Simulation summary

polar orthorhombic (Pca21) ZrO2, (001) film at +2% biaxial strain, uniform polarization reversal through the tetragonal structure by HSE06 on r2SCAN+rVV10 geometries (remark: not checked against measurements) -> switching barrier 41.1 meV per formula unit
polar orthorhombic ZrO<sub>2</sub> (space group 29) with cation-site Sc at 6.25% and compensating O vacancies on 1.56% of the O sublattice, (111)-oriented film at 0% epitaxial strain, biaxial, one Zr<sub>30</sub>Sc<sub>2</sub>O<sub>63</sub> special quasirandom structure, uniform switching in which polar layers become spacers and vice versa by DFT (r2SCAN) (remark: not checked against measurements) -> switching barrier 35.1 meV per formula unit, energy of the reversed state relative to the start, with the dopants left in place 12.4 meV per formula unit, spontaneous polarization (half the charge switched along c) 47.6 μC/cm²
Pca2₁ Hf<sub>0.5</sub>Zr<sub>0.5</sub>O<sub>2</sub> with 6.25% Sc on cation sites and 3.12% F on anion sites, zero external stress, single Hf<sub>15</sub>Zr<sub>15</sub>Sc<sub>2</sub>O<sub>62</sub>F<sub>2</sub> SQS cell, concerted ferroelectric switching via tetragonal geometry by DFT (LDA) (remark: not checked against measurements) -> switching barrier 58.6 meV per formula unit, energy of the reversed state relative to the start, with the dopants left in place 8.0 meV per formula unit, spontaneous polarization (half the charge switched along c) 53.8 μC/cm²
yttrium- and titanium-doped Pca2_1 HfO<sub>2</sub> with the two dopants on 6.25% and 3.12% of the cation sites respectively and 1.56% of the O sites vacant for charge compensation, zero external stress, single Hf<sub>29</sub>Y<sub>2</sub>TiO<sub>63</sub> SQS cell, concerted ferroelectric switching via tetragonal geometry by r2SCAN+rVV10 (remark: not checked against measurements; the tetragonal structure is distorted) -> switching barrier 49.7 meV per formula unit, energy of the reversed state relative to the start, with the dopants left in place 1.8 meV per formula unit, spontaneous polarization (half the charge switched along c) 49.1 μC/cm²
polar orthorhombic ZrO<sub>2</sub> (space group 29) with cation-site Zn at 6.25% and compensating O vacancies on 3.12% of the O sublattice, no applied stress, one quasirandom Zr<sub>30</sub>Zn<sub>2</sub>O<sub>62</sub> supercell, single-domain homogeneous reversal, Pbcm-mediated, O crossing from one side of the cation planes to the other by r2SCAN+rVV10 (remark: not checked against measurements; includes an atom's hop to another site) -> switching barrier 131.7 meV per formula unit, energy of the reversed state relative to the start, with the dopants left in place 24.3 meV per formula unit, spontaneous polarization (half the charge switched along c) 72.0 μC/cm²
O-doped wurtzite Ga<sub>0.75</sub>Sc<sub>0.25</sub>N with O on 12.5% of anion sites and charge-compensating vacancies on 4.17% of cation sites, fully relaxed, one Ga<sub>34</sub>Sc<sub>12</sub>N<sub>42</sub>O<sub>6</sub> SQS, uniform switching through the layered hexagonal (P6_3/mmc) structure by r2SCAN+rVV10 (remark: not checked against measurements) -> switching barrier 235.8 meV per formula unit, energy of the reversed state relative to the start, with the dopants left in place 7.5 meV per formula unit
ZrO<sub>2</sub> (polar orthorhombic, No. 29) doped with Ga and Ta on 6.25% and 6.25% of the cation sites respectively, zero stress, one Zr<sub>28</sub>Ga<sub>2</sub>Ta<sub>2</sub>O<sub>64</sub> SQS supercell, best unconstrained minimum-energy path found for switching 32 f.u. by DFT (LDA) (remark: not checked against measurements) -> switching barrier 18.9 meV per formula unit
wurtzite AlN containing 25 at.% indium relative to total cations, zero stress, one Al<sub>36</sub>In<sub>12</sub>N<sub>48</sub> SQS supercell, best unconstrained minimum-energy path found for switching 48 f.u. by DFT (PBEsol) (remark: not checked against measurements) -> switching barrier 93.7 meV per formula unit
polar orthorhombic (Pca21) HfO2, (101) film at +2% biaxial strain, lowest unconstrained path found for polarization reversal in 32 formula units by DFT (r2SCAN) (remark: not checked against measurements) -> switching barrier 54.7 meV per formula unit
polar orthorhombic (Pca21) HfO2 with Gd on 6.25% of the cation sites, Sc on 6.25% of the cation sites and compensating vacancies on 3.12% of the O sites, stress-free, one quasi-random Hf28Gd2Sc2O62 cell, lowest unconstrained path found for polarization reversal in 32 formula units by DFT (r2SCAN) (remark: not checked against measurements) -> switching barrier 39.3 meV per formula unit
HfO<sub>2</sub> (polar orthorhombic, No. 29) doped with La and Ta on 3.12% and 3.12% of the cation sites respectively, no applied stress, one quasirandom Hf<sub>30</sub>LaTaO<sub>64</sub> supercell, single-domain homogeneous reversal, Pbcm-mediated, O crossing from one side of the cation planes to the other by DFT (r2SCAN) (remark: not checked against measurements) -> switching barrier 173.6 meV per formula unit, energy of the reversed state relative to the start, with the dopants left in place 0.5 meV per formula unit, spontaneous polarization (half the charge switched along c) 69.5 μC/cm²
Sc-doped wurtzite AlN with Sc on 16.7% of cation sites, filling adjacent (0001) planes one after another, homogeneous ferroelectric switching via the layered hexagonal (h-BN-like) state, Al<sub>40</sub>Sc<sub>8</sub>N<sub>48</sub> supercell, zero external stress by r2SCAN+rVV10 (remark: not checked against measurements) -> switching barrier 159.3 meV per formula unit, energy of the reversed state relative to the start, with the dopants left in place -0.1 meV per formula unit
Pca2₁ HfO<sub>2</sub> with Ce on 12.5% of cation sites, the dopants filling neighbouring cation planes one after another along a, zero stress, Hf<sub>28</sub>Ce<sub>4</sub>O<sub>64</sub> supercell, homogeneous switching with the polar and spacer layers exchanging roles by r2SCAN+rVV10 (remark: not checked against measurements; another path to the same state is lower) -> switching barrier 88.1 meV per formula unit
Al-doped polar orthorhombic (Pca2_1) Hf<sub>0.5</sub>Zr<sub>0.5</sub>O<sub>2</sub> with Al on 6.25% of cation sites, compensating vacancies on 1.56% and uncompensated vacancies on 3.12% of the O sites, zero external stress, single Hf<sub>15</sub>Zr<sub>15</sub>Al<sub>2</sub>O<sub>61</sub> SQS cell, concerted ferroelectric switching via tetragonal geometry by r2SCAN+rVV10 (remark: not checked against measurements) -> switching barrier 67.3 meV per formula unit, energy of the reversed state relative to the start, with the dopants left in place 58.4 meV per formula unit, spontaneous polarization (half the charge switched along c) 51.1 μC/cm²
wurtzite GaN containing 33.3 at.% gadolinium relative to total cations, fully relaxed, one Ga<sub>32</sub>Gd<sub>16</sub>N<sub>48</sub> SQS, uniform switching through the layered hexagonal (P6_3/mmc) structure by DFT (LDA) (remark: not checked against measurements) -> switching barrier 262.7 meV per formula unit, energy of the reversed state relative to the start, with the dopants left in place 0.8 meV per formula unit
wurtzite AlN containing 16.7 at.% ytterbium relative to total cations, fully relaxed, one Al<sub>40</sub>Yb<sub>8</sub>N<sub>48</sub> SQS, uniform switching through the layered hexagonal (P6_3/mmc) structure by DFT (r2SCAN) (remark: not checked against measurements) -> switching barrier 223.2 meV per formula unit, energy of the reversed state relative to the start, with the dopants left in place 3.4 meV per formula unit, spontaneous polarization (half the charge switched along c) 121.0 μC/cm²
wurtzite ZnO with Mg on 33.3% of the cation sites, (0001) film at +1% biaxial strain, one quasi-random Zn32Mg16O48 cell, lowest unconstrained path found for polarization reversal in 48 formula units by DFT (r2SCAN) (remark: not checked against measurements) -> switching barrier 52.1 meV per formula unit
Pca2₁ HfO<sub>2</sub> with 6.25% Y on cation sites and compensating vacancies on 1.56% of O sites, dopants filling adjacent cation planes perpendicular to the b axis in turn, stress: 0, cell: Hf<sub>30</sub>Y<sub>2</sub>O<sub>63</sub>, polarization reversal path: lowest found without constraints, formula units switched: 32 by DFT (LDA) (remark: not checked against measurements) -> switching barrier 43.2 meV per formula unit
Pca2₁ HfO<sub>2</sub> with 12.5% La on cation sites and 6.25% F on anion sites, stress-free, one SQS (Hf<sub>28</sub>La<sub>4</sub>O<sub>60</sub>F<sub>4</sub>), homogeneous switching, polar layers become spacers and spacers become polar by r2SCAN+rVV10 (remark: not checked against measurements; another path to the same state is lower) -> switching barrier 95.7 meV per formula unit
ZrO<sub>2</sub> (polar orthorhombic, No. 29) doped with Gd and Nb on 3.12% and 3.12% of the cation sites respectively, zero external stress, single Zr<sub>30</sub>GdNbO<sub>64</sub> SQS cell, concerted ferroelectric switching via tetragonal geometry by DFT (PBEsol) (remark: not checked against measurements) -> switching barrier 36.5 meV per formula unit, energy of the reversed state relative to the start, with the dopants left in place -2.2 meV per formula unit, spontaneous polarization (half the charge switched along c) 54.1 μC/cm²
Pca21-phase HfO<sub>2</sub> with Zr on 50% of cation sites, the Zr dopants taking adjacent cation planes normal to the polar phase's c axis in succession, zero stress, Hf<sub>16</sub>Zr<sub>16</sub>O<sub>64</sub> supercell, homogeneous switching with the polar and spacer layers exchanging roles by r2SCAN+rVV10 (remark: not checked against measurements; another path to the same state is lower) -> switching barrier 95.7 meV per formula unit
Pca2₁ HfO<sub>2</sub> with 6.25% Y on cation sites and 3.12% F on anion sites, zero stress, one Hf<sub>30</sub>Y<sub>2</sub>O<sub>62</sub>F<sub>2</sub> SQS supercell, best unconstrained minimum-energy path found for switching 32 f.u. by HSE06 on r2SCAN+rVV10 geometries (remark: not checked against measurements) -> switching barrier 58.9 meV per formula unit
wurtzite Al0.67Sc0.33N with Lu on 4.17% of the cation sites, stress-free, one quasi-random Al30Sc16Lu2N48 cell, lowest unconstrained path found for polarization reversal in 48 formula units by DFT (r2SCAN) (remark: not checked against measurements) -> switching barrier 60.0 meV per formula unit
polar orthorhombic (Pca21) HfO2 with Mo on 12.5% of the cation sites and compensating vacancies on 6.25% of the cation sites, stress-free, one quasi-random Hf26Mo4O64 cell, lowest unconstrained path found for polarization reversal in 32 formula units by r2SCAN+rVV10 (remark: not checked against measurements; the path passes a structure below both polar states; the saddle is unconfirmed) -> switching barrier 23.5 meV per formula unit
wurtzite Al<sub>0.75</sub>Sc<sub>0.25</sub>N containing 8.33 at.% yttrium relative to total cations, (0001) film, +1% biaxial strain, Al<sub>32</sub>Sc<sub>12</sub>Y<sub>4</sub>N<sub>48</sub> SQS cell, homogeneous polarization switching via the h-BN-like structure by r2SCAN+rVV10 (remark: not checked against measurements) -> switching barrier 214.0 meV per formula unit, energy of the reversed state relative to the start, with the dopants left in place 14.1 meV per formula unit
polar orthorhombic HfO<sub>2</sub> (space group 29) with cation-site Ca at 3.12% and compensating O vacancies on 1.56% of the O sublattice, uniform switching through the tetragonal structure, (001) film, ε<sub>biax</sub> = -2%, one quasirandom Hf<sub>31</sub>CaO<sub>63</sub> cell by HSE06 on r2SCAN+rVV10 geometries (remark: not checked against measurements) -> switching barrier 62.3 meV per formula unit
ZrO<sub>2</sub> (polar orthorhombic, No. 29) doped with In and Ta on 12.5% and 12.5% of the cation sites respectively, no applied stress, one quasirandom Zr<sub>24</sub>In<sub>4</sub>Ta<sub>4</sub>O<sub>64</sub> supercell, single-domain homogeneous reversal, Pbcm-mediated, O crossing from one side of the cation planes to the other by DFT (LDA) (remark: not checked against measurements) -> switching barrier 125.9 meV per formula unit, energy of the reversed state relative to the start, with the dopants left in place 1.3 meV per formula unit, spontaneous polarization (half the charge switched along c) 67.0 μC/cm²
polar orthorhombic (Pca21) Hf0.5Zr0.5O2 with Ga on 3.12% of the cation sites and F on 1.56% of the anion sites, stress-free, one quasi-random Zr16Hf15GaO63F cell, uniform polarization reversal with the polar and spacer layers swapping roles by r2SCAN+rVV10 (remark: not checked against measurements; another path to the same state is lower) -> switching barrier 92.8 meV per formula unit
wurtzite-phase AlN in which 2.08% vacancies on the cation sublattice are compensated by 2.08% vacancies on the nitrogen sublattice, stress: 0, cell: Al<sub>47</sub>N<sub>47</sub>, polarization reversal path: lowest found without constraints, formula units switched: 48 by r2SCAN+rVV10 (remark: not checked against measurements) -> switching barrier 75.5 meV per formula unit
polar orthorhombic HfO<sub>2</sub> (space group 29) with cation-site Cd at 3.12% and compensating O vacancies on 1.56% of the O sublattice, zero external stress, single Hf<sub>31</sub>CdO<sub>63</sub> SQS cell, concerted ferroelectric switching via tetragonal geometry by r2SCAN+rVV10 (remark: not checked against measurements) -> switching barrier 68.2 meV per formula unit, energy of the reversed state relative to the start, with the dopants left in place 13.0 meV per formula unit, spontaneous polarization (half the charge switched along c) 49.9 μC/cm²
wurtzite Ga<sub>0.75</sub>Sc<sub>0.25</sub>N containing 12.5 at.% lutetium relative to total cations, fully relaxed, one Ga<sub>30</sub>Sc<sub>12</sub>Lu<sub>6</sub>N<sub>48</sub> SQS, uniform switching through the layered hexagonal (P6_3/mmc) structure by HSE06 on r2SCAN+rVV10 geometries (remark: not checked against measurements) -> switching barrier 189.7 meV per formula unit
Ce-doped polar orthorhombic HfO<sub>2</sub> (Pca2₁) with Ce on 6.25% of cation sites, (111)-oriented film at 0% epitaxial strain, biaxial, one Hf<sub>30</sub>Ce<sub>2</sub>O<sub>64</sub> special quasirandom structure, uniform switching in which polar layers become spacers and vice versa by HSE06 on r2SCAN+rVV10 geometries (remark: not checked against measurements; may be too low, as this method's own top may lie elsewhere; another path to the same state is lower) -> switching barrier 51.4 meV per formula unit